formula	symmetry	system	method	remark	result
(0 1 0) SnNaF2Cl surface	P21/m, monoclinic	film 9.9 angstroms in thickness	HISS	-	EA 1.5 eV
(0 1 0) Zn2Cd3Se2Te3 surface	Imm2, orthorhombic	film 8.7 angstroms in thickness	HISS	-	E_vac − E_VBM 5.9 eV
Al10CuCoW4	P4/mmm, tetragonal	Mo substitutional on W (MoW) (next to 8 Al and 4 Co), 25% Mo doping	HSE06	-	density of states within about 0.4 eV of the Fermi energy 0.109 states/eV per atom; spin polarization near the Fermi level -10.94 %; M_tot per cell 2.14 μ_B; largest local spin magnetic moment μ_spin 2.016 μ_B
Mn2SrC2	I4/mmm, tetragonal	-	optB88-vdW	-	net magnetic moment μ 0.7 μ_B/atom
Zn2Hg2MgTe5	R3m, rhombohedral	Sb substitutional on Hg (SbHg) (site 1 of 2), substitution level 1/8	LDA	doubtful: it includes the strain energy of another functional's geometry	substitution energy 1.9 eV
wolframite-type VInO4	P2/c, monoclinic	-	HSE06	-	computed minimum direct energy gap 3.108 eV
(1 0 0) Pd2RhFe3 surface	Cmmm, orthorhombic	film 5.7 angstroms in thickness	r²SCAN	-	computed energy gap 0.0 eV
Ge3P4	P-43m	Si substituting for Ge, 1 in 24	PET-MAD-S 1.6 (machine-learned potential)	-	substitution energy -0.4 eV
(0 0 1) Al2CuAu6 surface	Fmmm, orthorhombic	film 12.4 angstroms in thickness	vdW-DF2	-	computed energy gap 0.0 eV
Ge7C5	Cm	Mn substituting for Ge (site 5 of 7), 1 in 21	LDA	doubtful: it includes the strain energy of another functional's geometry	substitution energy 0.9 eV
HfMo2O8	P-3m1	sheet, 1 layer	MS0	doubtful: it includes the strain energy of another functional's geometry	enthalpy of formation -2.5 eV/atom
(11-20) InAuHf surface	P-6m2, hexagonal	film 9.3 angstroms in thickness	r2SCAN+rVV10	-	specific surface energy 1.5 J m-2
Cu2GeTe3	-	(010) film, about 13 Å thick, with S for the outermost Te	r²SCAN	-	work function 4.8 eV
Ga3PAs2	P3m1, trigonal	neutral P antisite on the Ga site (PGa) (site 2 of 6), 36 atoms per supercell	r²SCAN	doubtful	M_tot per cell 0.001 μ_B; largest local spin magnetic moment μ_spin 0.000 μ_B
(1 1 0) PtCo2 surface	I4/mmm, tetragonal	film 5.6 angstroms in thickness	GGA-PBEsol	-	mean nearest-neighbour (NN) spacing 2.419 Å; separation of the film's two opposite outermost atomic planes 3.811 Å; minimum interatomic distance 2.323 Å
ZrHf2S4Se2	P3m1, trigonal	I substitutional on Se (ISe) (next to 3 Hf), substitution level 1/8	PET-OMat-S+D3(BJ) (machine-learned potential)	-	substitution energy 0.1 eV
(0 1 0) Zn3Mg2S4Se surface	Cm, monoclinic	film 5.9 angstroms in thickness	HSE06	-	specific surface energy 0.5 J m-2
Hf2Ni2GaBi	I-42d	-	HSE03	-	computed minimum direct energy gap 0.325 eV
(1 1 1) Pt3Rh surface	Pm-3m, cubic	film 4.5 angstroms in thickness	r2SCAN+SOC	-	work function 5.6 eV
RhLi2K2O4	C2/m, monoclinic	-	optB88-vdW	doubtful: it includes the strain energy of another functional's geometry	enthalpy of formation -1.7 eV/atom
HfFe2Si2	Pbcm, orthorhombic	-	r²SCAN	-	net magnetic moment μ 0.4 μ_B/atom
CoNiCu3	Imm2	-	EAM (force field)	-	excess enthalpy over a mechanical mixture of Immm Co2Cu3 and Immm Ni2Cu3 0.249 meV atom⁻¹
PtCuSb	F-43m, cubic	-	HISS	-	density of states within about 0.4 eV of the Fermi energy 0.369 states/eV per atom
SnZrS2Se2	Pmn21, orthorhombic	2D sheet, 3 layers thick	GGA-PBEsol	doubtful	E_vac − E_VBM 6.2 eV